First-principles data

When the gold(111)–monolayer tin disulfide interface is calculated with r2SCAN+rVV10 with HSE06 band edges (remark: this method failed a lab check: a barrier's change between two contacts, against spectra), the ΦBn is 0.197 eV and the ΦBp is 2.27 eV.

We ran r2SCAN+rVV10 with HSE06 band edges on Im-3m tantalum(110) on an I4/m CsAgO(101) substrate (remark: this method failed a lab check: a barrier's change between two metals on one substrate) and found that its ΦBn is 0.516 eV and its ΦBp is 2.22 eV.

When Fdd2 Y3Ge5(001) on a Pnma antimony selenide (100) substrate is calculated with r2SCAN+rVV10 with HSE06 band edges (remark: this method failed a lab check: a barrier's change between two metals on one substrate), the ΦBn is 0.276 eV and the ΦBp is 1.07 eV.

When the interface between pentavanadium trisilicide and germanium(110) is calculated with r2SCAN with HSE06 band edges, the ΦBn is 0.598 eV and the ΦBp is 0.0543 eV.

In experiments on Rh on Ge, the Schottky barrier for electrons is 0.4 eV (300 K, n-type, highest reported value). When the interface between rhodium and germanium(110) is calculated with r2SCAN with HSE06 band edges, the ΦBn is 0.702 eV and the ΦBp is -0.0493 eV.

We ran r2SCAN with HSE06 band edges on the interface between bismuth and silicon(111) and found that its ΦBn is 0.628 eV and its ΦBp is 0.491 eV.

When Fd-3m HfMo2(100) on a C222_1 Y3TaO7(010) substrate is calculated with r2SCAN+rVV10 with HSE06 band edges (remark: this method failed a lab check: a barrier's change between two metals on one substrate), the ΦBn is 0.689 eV and the ΦBp is 4.38 eV.

When Pmmn Ag3Sn(100) on a Pmc2_1 AlInN2(100) [wurtzite (11-20)] substrate is calculated with r2SCAN+rVV10 with HSE06 band edges (remark: this method failed a lab check: a barrier's change between two metals on one substrate), the ΦBn is 0.862 eV and the ΦBp is 1.65 eV.

We ran r2SCAN+rVV10 with HSE06 band edges on Fm-3m lead(100) on a P-4m2 Si3Ge(110) [diamond structure (100)] substrate (remark: this method failed a lab check: a barrier's change between two metals on one substrate) and found that its ΦBn is 0.721 eV and its ΦBp is 0.104 eV.

We ran r2SCAN+rVV10 with HSE06 band edges on P63/mmc Zr(10-10) on P63/mmc MnTe(10-12) (remark: this method failed a lab check: a barrier's change between two metals on one substrate) and found that its ΦBn is 0.514 eV and its ΦBp is 0.551 eV.

When P6_3/mmc magnesium(0001) on a P-4m2 InGaSb2(100) [zincblende (110)] substrate is calculated with r2SCAN+rVV10 with HSE06 band edges (remark: this method failed a lab check: a barrier's change between two metals on one substrate), the ΦBn is -0.106 eV and the ΦBp is 0.218 eV.

We ran r2SCAN+rVV10 with HSE06 band edges on Fm-3m silver(100) on a P2_1/c neodymium disulfide (100) substrate (remark: this method failed a lab check: a barrier's change between two metals on one substrate; 4f levels left out) and found that its ΦBn is -0.231 eV and its ΦBp is 1.25 eV.

We ran r2SCAN+rVV10 with HSE06 band edges on Pm-3m PrMg(110) on Ia-3 Dy2O3(110) (remark: this method failed a lab check: a barrier's change between two metals on one substrate; 4f levels left out) and found that its ΦBn is 0.886 eV and its ΦBp is 4.61 eV.

We ran r2SCAN+rVV10 with HSE06 band edges on Fd-3m HfW2(100) on Fm-3m MnSe(100) (remark: this method failed a lab check: a barrier's change between two metals on one substrate) and found that its ΦBn is 1.10 eV and its ΦBp is 1.10 eV.

We ran r2SCAN+rVV10 with HSE06 band edges on Fm-3m silver(111) on a C2/c Y2MoO6(110) substrate (remark: this method failed a lab check: a barrier's change between two metals on one substrate) and found that its ΦBn is 0.355 eV and its ΦBp is 2.98 eV.

When Ag(111) on LaScO3(100) (orthorhombic perovskite structure) is calculated with r2SCAN+rVV10 with HSE06 band edges, the ΦBn is 2.45 eV.

We ran r2SCAN+rVV10 with HSE06 band edges on P6_3/mmc hafnium(10-10) on a P6_3/mmc boron nitride (0001) substrate (remark: this method failed a lab check: a barrier's change between two metals on one substrate) and found that its ΦBn is 1.98 eV and its ΦBp is 3.54 eV.

When the interface between zirconium disilicide and boron phosphide (001) is calculated with r2SCAN with HSE06 band edges (remark: this method failed a lab check: a barrier's change between two contacts on one III–V crystal; this method failed a lab check: a barrier's change between two nitrides or other such compounds on Si or Ge), the ΦBn is 1.37 eV and the ΦBp is 0.582 eV.

We ran r2SCAN+rVV10 with HSE06 band edges on P-6m2 molybdenum phosphide (10-10) on a Pmn2_1 Cu2MgSiS4(110) substrate (remark: this method failed a lab check: a barrier's change between two metals on one substrate) and found that its ΦBn is 1.95 eV and its ΦBp is 1.16 eV.

We ran r2SCAN+rVV10 with HSE06 band edges on I4/mmm molybdenum disilicide (110) on a Cc gallium(III) selenide (010) substrate (remark: this method failed a lab check: a barrier's change between two metals on one substrate) and found that its ΦBn is 0.958 eV and its ΦBp is 1.10 eV.

We ran r2SCAN+rVV10 with HSE06 band edges on P-3m1 palladium ditelluride (0001) on a P-3m1 lanthanum oxide (0001) substrate (remark: this method failed a lab check: a barrier's change between two metals on one substrate) and found that its ΦBn is 3.65 eV and its ΦBp is 1.62 eV.

When P6/mmm ThIr5(10-10) on a P-1 HZO(101) [baddeleyite (-101)] substrate is calculated with r2SCAN+rVV10 with HSE06 band edges (remark: this method failed a lab check: a barrier's change between two metals on one substrate), the ΦBn is 1.29 eV and the ΦBp is 4.07 eV.

We ran r2SCAN+rVV10 with HSE06 band edges on the ilmenite-structured magnesium titanate (0001)/copper(111) interface and found that its ΦBn is 2.40 eV.

When P6/mmm YSi2(11-20) on I-42d AgInS2(101) is calculated with r2SCAN+rVV10 with HSE06 band edges (remark: this method failed a lab check: a barrier's change between two metals on one substrate), the ΦBn is 0.00334 eV and the ΦBp is 1.45 eV.

When the interface between niobium disilicide and indium arsenide (001) is calculated with r2SCAN with HSE06 band edges (remark: this method failed a lab check: a barrier's change between two contacts on one III–V crystal; this method failed a lab check: a barrier's change between two nitrides or other such compounds on Si or Ge), the ΦBn is -0.328 eV and the ΦBp is 0.577 eV.

When I4/mmm titanium trialuminide (001) on a F-43m cadmium selenide (100) substrate is calculated with r2SCAN+rVV10 with HSE06 band edges (remark: this method failed a lab check: a barrier's change between two metals on one substrate), the ΦBn is -0.484 eV and the ΦBp is 1.87 eV.

When P6/mmm YCu5(0001) on a F-43m cadmium sulfide (111)A substrate is calculated with r2SCAN+rVV10 with HSE06 band edges (remark: this method failed a lab check: a barrier's change between two metals on one substrate), the ΦBn is 0.390 eV and the ΦBp is 1.72 eV.

When R-3m bismuth(01-12) on an Aea2 Si2CN4(100) substrate is calculated with r2SCAN+rVV10 with HSE06 band edges (remark: this method failed a lab check: a barrier's change between two metals on one substrate), the ΦBn is 3.56 eV and the ΦBp is 2.20 eV.

We ran r2SCAN+rVV10 with HSE06 band edges on P6/mmm titanium diboride (0001) on a Fm-3m cesium hexafluorogermanate (111) substrate, fit 3 (remark: this method failed a lab check: a barrier's change between two metals on one substrate) and found that its ΦBn is 5.00 eV and its ΦBp is 3.79 eV.

In experiments on Ru on GaAs, the Schottky barrier for electrons is 0.87 eV (300 K, n-type, highest reported value). We ran r2SCAN+rVV10 with HSE06 band edges on P6_3/mmc ruthenium(0001) on a F-43m gallium arsenide (110) substrate, fit 3 (remark: this method failed a lab check: a barrier's change between two metals on one substrate) and found that its ΦBn is 0.330 eV and its ΦBp is 0.976 eV.

We ran r2SCAN+rVV10 with HSE06 band edges on Fm-3m aluminum(111) on a P-3m1 lanthanum oxyselenide (0001) substrate, fit 3 (remark: this method failed a lab check: a barrier's change between two metals on one substrate) and found that its ΦBn is 0.742 eV and its ΦBp is 2.52 eV.

We ran r2SCAN+rVV10 with HSE06 band edges on Pm-3m ScPt3(110) on P63/mmc LiO(11-20), fit 2 (remark: this method failed a lab check: a barrier's change between two metals on one substrate) and found that its ΦBn is 2.19 eV and its ΦBp is 2.17 eV.